First-principles data

* single C atom adsorbed on Ta(110): r²SCAN+rVV10 (remark: not checked against measurements) adsorption energy from the free atom (negative if bound) -9.145 eV
* Pd at the Cu Σ3 (112)[1-10] symmetric tilt GB (fcc), substituting for Cu 2.5 Å from the boundary plane, one solute atom per 0.63 nm²: r2SCAN (remark: this method missed its lab check) segregation energy from a substitutional site in bulk Cu (negative if bound) -0.01 eV
* Rh_6/TiN(100) (clean surface), lowest form found, unreacted with the surface: RPBE (remark: the same calculation in r2SCAN+rVV10 missed its lab check; a larger cell may hold a lower, longer shape) binding energy per atom against isolated adatoms (positive if bound) 0.68 eV, energy to detach one atom as an isolated adatom 0.66 eV, energy per atom relative to the bulk metal 1.08 eV, binding energy per atom against free atoms (positive if bound) 3.90 eV, energy to split into adsorbed clusters of 4 and 2 atoms 1.48 eV, energy to split into adsorbed clusters of 3 and 3 atoms 1.76 eV
* CoSi2 (Fm-3m, no. 225), fluorite-type structure, in biaxial tension in (110), equal strains in the plane, free along its normal: r2SCAN (remark: past the first instability in r2SCAN) strain normal to the plane (at 6% biaxial strain) -6.8 %, strain normal to the plane (at 8% biaxial strain) -9.6 %, strain normal to the plane (at 10% biaxial strain) -11.6 %, strain normal to the plane (at 12% biaxial strain) -13.6 %, strain normal to the plane (at 13.5% biaxial strain) -15.1 %, strain normal to the plane (at 13.8% biaxial strain) -15.5 %
* a-In-Zn-O (cation ratio In:Zn = 1:3), O atom (neighbours Zn at 1.98 Å (which has 4 O), Zn at 1.99 Å (4 O), Zn at 2.06 Å (3 O), In at 2.10 Å (5 O); 2.74 Å from the defect) at an O vacancy (charge 0; the missing O was bonded to 2 In and 2 Zn; nearest metals Zn at 1.6 Å, Zn at 1.8 Å, In at 1.9 Å, In at 2.8 Å and Zn at 2.9 Å): r²SCAN ΔSCF (remark: not checked against measurements; a learned potential made the glass) core-level O 1s binding-energy shift (relative to its element's mean in the defect-free film) 0.21 eV
* Al at the coincidence interface of Cu(111) with Ta-terminated WC-type TaN(0001), one solute atom per 0.66 nm², matched at 4:3 surface cells, rotated by 30°, TaN strained by -0.6% and -0.6%: PBEsol (remark: the same calculation in r2SCAN missed its lab check; an idealized interface, with no sites tried inside the TaN; the conductor would break within itself first) Rice-Wang change in the work of separation per solute atom (negative if embrittling) (solute on the Cu fracture surface) -0.08 eV
* InGaZnO4 (P2/m), P on O's site, Ga and Zn ordered in rows, charge +2, spin 1/2, on the O site with 2 Ga and 2 Zn at a mean 2.03 Å, about C1 symmetry, nucleus: Ga with 4 O at 1.85 to 2.18 Å and 1 P at 2.32 Å, 2.32 Å from the atom with the most spin: r²SCAN on HSE06 geometries (remark: this charge is never the stable one) quadrupole coupling eQVzz/h of ⁶⁹Ga 23.7 MHz, net spin on the atom (in its Voronoi cell) 0.022 electrons
* α-cristobalite SiO2(101) with 4.9 single Si-OH groups per nm², reaction O-Hf(NEtMe)3* + H2O + H2O → O-Hf(NEtMe)2(OH)* + HNEtMe + H2O (co-reactant's ligand exchange; following O-H* + Hf(NEtMe)4 → O-Hf(NEtMe)3* + HNEtMe; the grafted Hf is bonded to one O and one OH of the surface), 1.63 nm² cell: r²SCAN+rVV10 Bader charge of the reacting Hf atom at the transition state 2.56 e, Bader charge of the reacting N atom at the transition state -1.24 e
* amorphous InGaZnO_x (In/Ga/Zn molar ratio 2/1/2), O atom (of a hydroxyl; neighbours Zn at 1.97 Å (which has 5 O), In at 2.25 Å (6 O); H at 0.983 Å; 0.98 Å from the defect) at interstitial H (charge +1; as a hydroxyl; nearest metals Ga at 2.3 Å, Zn at 2.5 Å, In at 2.5 Å, Ga at 2.6 Å and Zn at 2.9 Å), 1 eV broadening, energy scale calibrated to ZnO's measured peak: r²SCAN with half a core hole (remark: not checked against measurements; a learned potential made the glass) peak cross-section of the O K-edge absorption (1st of 3 peaks) 0.96 Mb, peak cross-section of the O K-edge absorption (2nd of 3 peaks) 1.41 Mb, peak cross-section of the O K-edge absorption (3rd of 3 peaks) 0.57 Mb
* wurtzite AlN (P63mc), P on Al's site, charge -1, spin 1/2, about Cs symmetry, nucleus: Al with 4 N at 1.87 to 1.94 Å, 3.09 Å from the atom with the most spin, mean of 2 alike: HSE06 (remark: this charge is never the stable one; the isotropic part lacks core polarization) isotropic ²⁷Al hyperfine coupling a 6.60 MHz, axial ²⁷Al hyperfine coupling b (A∥ = a + 2b) 0.69 MHz
* 4H-SiC (P63mc), Zn on Si's site, in its lowest form at each charge: DD-r²SCAN (remark: not checked against measurements) relaxation volume (charge -1, Fermi level at the valence band top) 5.4 Å³, relaxation volume (charge -1, Fermi level at the conduction band bottom) 4.9 Å³, slope of the formation energy with tensile biaxial strain in the (001) plane (charge -1, Fermi level at the valence band top) -86 meV/%, slope of the formation energy with tensile strain under uniaxial stress along [100] (charge -1, Fermi level at the valence band top, minimum over orientations) -71 meV/%, slope of the formation energy with tensile strain under uniaxial stress along [100] (charge -1, Fermi level at the valence band top, maximum over orientations) -16 meV/%
* Cl on O's site in a stack of monoclinic HfO2(001) between Ti3AlC(001) electrodes, 8.8 Å from the electrode's outer plane at interface 1, in the monoclinic HfO2, at a site bonded to 3 Hf, 7.5×10¹³ per cm²: r2SCAN (remark: one site in one model; far spins add noise; not checked against measurements) formation energy at the electrode's Fermi level (against Cl2 molecules and O2 molecules) 5.54 eV
* N2H4* → 2 NH2* on F-precovered Ir(111) (13.6 F/nm²), 1.03 nm² cell: rev-vdW-DF2 (remark: this method missed its lab check on clean surfaces' barriers; any barrier to entering the layer is left out; no saddle, and the path may rise further) energy of the proposed path's top relative to the gas-phase reactant -3.69 eV
* single gas-phase pair of neutral Si and P atoms, lowest electronic state found, head-on collision, by centre-of-mass energy: scalar-relativistic LDA (remark: not checked against measurements) distance of closest approach (at 1 eV) 1.514 Å, distance of closest approach (at 3 eV) 1.463 Å, distance of closest approach (at 10 eV) 1.339 Å, distance of closest approach (at 30 eV) 1.142 Å, distance of closest approach (at 100 eV) 0.849 Å, distance of closest approach (at 300 eV) 0.613 Å
* scission of surface-bound Al(C2H5)2Br into surface-bound Al(C2H5)Br and C2H5 on the Al/Sc termination of Al3Sc(111): r²SCAN+rVV10//rev-vdW-DF2 (remark: the same calculation in rev-vdW-DF2 missed its lab check) activation barrier from the adsorbed reactant 0.47 eV, energy of the transition state relative to the gas-phase reactant -1.31 eV
* Ge-doped polar orthorhombic (Pca2_1) Hf0.5Zr0.5O2 with Ge on 6.25% of the cation sites and uncompensated vacancies on 3.12% of the O sites, stress-free, one quasi-random Hf15Zr15Ge2O62 cell, single domain, axis 1 the long one and 3 along the polarization as counted from fluorite: PBEsol (remark: not checked against measurements) elastic constant C44 78 GPa, elastic constant C55 74 GPa, elastic constant C66 103 GPa
* a free-standing (-101) film of 8 cation layers cut from monoclinic (P21/c) HfO2, with 3 NH3 taken up on each face per 35 Å² cell: r²SCAN+rVV10 (remark: not checked against measurements; some molecules are loosely bound and turn easily; sensitive to the arrangement of H) mean cation Bader charge in cation layer 1 (counted from the face with the higher vacuum level) 2.61 e, mean cation Bader charge in cation layer 2 (counted from the face with the higher vacuum level) 2.65 e, mean cation Bader charge in cation layer 3 (counted from the face with the higher vacuum level) 2.65 e, mean cation Bader charge in cation layer 4 (counted from the face with the higher vacuum level) 2.65 e, mean cation Bader charge in cation layer 5 (counted from the face with the higher vacuum level) 2.65 e, mean cation Bader charge in cation layer 6 (counted from the face with the higher vacuum level) 2.65 e
* [Ru(C6H8N3O2)(H2O)3]2+ cation in aqueous media, octahedral, doublet, ligand bound by 1 amine N, 1 carboxyl O and 1 ring N, protonated at ring N; ligand, in any protonation state: L-histidinate: ωB97M-V/SMD//B3LYP-D4 with 12 explicit outer waters total intrinsic atomic orbital charge on the outer waters 0.47 e
* CH3CH(ads) → CH3(ads) + CH(ads) on Rh(211): r²SCAN+rVV10//rev-vdW-DF2 (remark: the same calculation in rev-vdW-DF2 missed its lab check; the slab's lower magnetic state isn't used) activation barrier from the adsorbed reactant 0.85 eV
* polar orthorhombic (Pca21) ZrO2 with Gd on 6.25% of the cation sites and compensating vacancies on 1.56% of the O sites, (001) film at +2% biaxial strain, one quasi-random Zr30Gd2O63 cell: r²SCAN+rVV10 mean Born effective charge of Gd 4.04 e, mean Born effective charge of Zr 5.34 e, mean Born effective charge of O -2.67 e
* m-ZrO2, Te_O, on the O site with 3 Zr neighbours at a mean 2.09 Å, net spin 0 μB at charge 0 and 1 μB at charge -1: HISS (remark: such values missed their lab check) vertical photoionization energy (electron release from charge -1) 1.46 eV
* polar Pca2₁ ZrO2 containing Mg on 3.12% of cation sites together with compensating O-site vacancies on 1.56% of O sites, (001) film at 0% biaxial strain, one quasi-random Zr31MgO63 cell, uniform polarization reversal through the tetragonal structure: r²SCAN+rVV10 volume per cation site (at the transition state) 33.90 Å³, computed band gap (at the transition state) 4.36 eV
* gas-phase reaction WCl5(OiPr) → WCl5 + OiPr: CCSD(T)//PBE0-D3(BJ) (remark: not checked against measurements; spin-orbit coupling is treated only roughly) bond dissociation enthalpy at 298 K 292.6 kJ/mol
* third transition state in the aqueous cleavage of the Si-Si bond of Si(SiH3)2(OH)-SiH3 (a cluster model of silicon) by OH⁻, 3 further explicit waters, etchant at 1 mol/L, associative path; at this point: H transfer: B3LYP-D4/C-PCM Si-Si distance (bond to the leaving group) 4.062 Å, magnitude of the imaginary frequency 1028 cm-1
* gaseous MeSO3H⁺, doublet, cation of: methanesulfonic acid: ωB97X-D3(BJ) Hirshfeld spin population on the OH group 0.02, Hirshfeld spin population on each O atom that bears no H 0.48
* β-Ga2O3 (C2/m) with Al on 2.5% of the Ga sites (9.5×10²⁰ cm⁻³), periodic array of neutral dopants, site beside 6 O, at the undoped r2SCAN lattice, site symmetry m, no spin-orbit coupling: TASK on r²SCAN geometries (remark: the same calculation in HSE06 missed its lab check; another form is close in energy, and other methods may prefer it) computed change in the band gap on doping (between the host-like band edges) 0.017 eV
* Si (Fd-3m, no. 227), periodically ordered alloy containing 1 Mg_Si per 16 Si lattice sites, neutral Si15Mg cell of symmetry F-43m, in tension along [111], other stresses relaxed: r2SCAN true tensile stress (at 1% tensile strain) 1.08 GPa, true tensile stress (at 2.5% tensile strain) 2.47 GPa, true tensile stress (at 5% tensile strain) 4.96 GPa, true tensile stress (at 7.5% tensile strain) 8.10 GPa, true tensile stress (at 10% tensile strain) 11.1 GPa, true tensile stress (at 12.5% tensile strain) 13.6 GPa
* gaseous Y(thd)3, thd: 2,2,6,6-tetramethyl-3,5-heptanedionato: PBE0-D3(BJ) dipole moment 0.64 D, HOMO energy -6.44 eV, computed HOMO-LUMO gap 5.22 eV, zero-point energy 2220.8 kJ/mol, standard entropy at 298 K 1144 J/(mol K), harmonic wavenumber of the strongest infrared band 1632 cm-1
* Rh3P2 (P-4m2, no. 115), r2SCAN structure: r²SCAN + spin-orbit coupling + Boltzmann transport with a constant mean free path (remark: not checked against measurements; the lattice has imaginary phonons at 295 K in one or more functionals) transverse orbital magnetoresistance Δρ/ρ (averaged over three axes, with field times mean free path at 100 T nm) 0.58 %, transverse orbital magnetoresistance Δρ/ρ (averaged over three axes, with field times mean free path at 1000 T nm) 23 %, longitudinal orbital magnetoresistance Δρ/ρ (averaged over three axes, with field times mean free path at 100 T nm) 0.26 %, longitudinal orbital magnetoresistance Δρ/ρ (averaged over three axes, with field times mean free path at 1000 T nm) 9.9 %
* gas-phase dissociation AlCl(OEt)⁺ → Al(OEt)⁺ + Cl: ωB97M-V//ωB97X-D3(BJ) (remark: not checked against measurements) dissociation energy at 0 K 4.51 eV
* fluorite CaF2, As_F: r2SCAN distance from the As atom to its nearest neighbour, F (charge +4) 1.85 Å, displacement of the As atom from the lattice site (charge +4) 1.82 Å, distance from the As atom to its nearest neighbour, F (charge +3) 1.92 Å, displacement of the As atom from the lattice site (charge +3) 1.92 Å, distance from the As atom to its nearest neighbour, F (charge +2) 1.91 Å, displacement of the As atom from the lattice site (charge +2) 1.74 Å
* F in place of one Si atom 5.4 Å below the Si-terminated C49-TiSi2(021) surface, axes a < c < b: r²SCAN+rVV10 on rescaled rev-vdW-DF2 geometries (remark: the same calculation in rev-vdW-DF2 missed its lab check on pure metals; the real surface would probably be partly covered by its own adatoms) substitution energy (F taken from gaseous HF minus ½ H2, Si returned to solid Si) 1.62 eV